Simulation summary

With PBEsol on HSE06 geometries, we obtain for the complex formed by a Si substitutional on As and a Si substitutional on As in zinc-blende gallium arsenide [F-43m, #216] (charge -1, spin 1/2, about C2v symmetry, nucleus: As with 4 Ga at 2.44 to 2.48 Å, 4.01 Å from the atom with the most spin, mean of 4 alike) (remark: probably depends on the cell's size) a quadrupole coupling eQVzz/h of ⁷⁵As of -12.6 MHz and a net spin on the atom (in its Voronoi cell) of 0.015 electrons.